TiMo2TaS8 (Pmm2), neutral Mo vacancy (site 2 of 2), 24-atom cell by DFT (LDA) -> density of states within about 0.4 eV of the Fermi level 0.549 states/eV per atom
PdAl₂ (Fm3̄m) by DFT-PBEsol -> density of states within about 0.2 eV of the Fermi level 0.389 states/eV per atom, mean Fermi velocity 10.55 10⁵ m/s
Ge₃C (C2/m), Sb atom occupying a Ge lattice site (Sb_{Ge}) (4-fold site), doped with 8.33% antimony by DFT-r2SCAN -> lattice constant a 7.594 Å, lattice constant b 7.375 Å, lattice constant c 6.187 Å, mean distance from the doped site to its nearest neighbour 2.208 Å, change in volume per atom 4.370 %
In2AlBP4 (Cm) by PET-MAD-S 1.6+D3(BJ) (machine-learned potential) -> volume 20.3 Å³ per atom
ordered Ge₀.₅Si₀.₅O₂ (P4̄2₁m), (001) face, 16.7 Å thick by PBE+D3(BJ) -> computed smallest direct gap 1.099 eV
Gd2O2Se (P-3m1), (11-20) surface, 3.9 Å film by DFT-PBEsol -> electron affinity 2.77 eV
ordered Sn₀.₂₅Ge₀.₇₅ (R3m), (112̄0) face, 4.2 Å layer with hydrogen surface passivation by revPBE+D3(BJ) -> computed band gap 1.61 eV
orthorhombic PdS₂ (Pbca), 2D sheet, 3-layer-thick film by rev-vdW-DF2 -> electron affinity 4.81 eV
WSSe (P3̄m1), 2D sheet, 2-layer-thick film by vdW-DF-cx (remark: doubtful) -> electron affinity 3.45 eV
BiSbTe₃ (R3m), 2D sheet, 3-layer-thick film by PBE+D3(BJ) (remark: doubtful) -> ionization energy 4.67 eV
CsCl-type RuSi (Pm3̄m), As atom occupying a Si lattice site (As_{Si}), 1/16 substitution by DFT-PBEsol -> lattice constant a 2.919 Å, mean distance from the doped site to its 8 nearest neighbours 2.551 Å, change in volume per atom 0.802 %
ordered Hf₀.₅Ti₀.₅Se₂ (P3̄m1), Zr atom occupying a Ti lattice site (Zr_{Ti}), 1/4 substitution by DFT-PBE -> density of states within about 0.4 eV of the Fermi level 0.192 states/eV per atom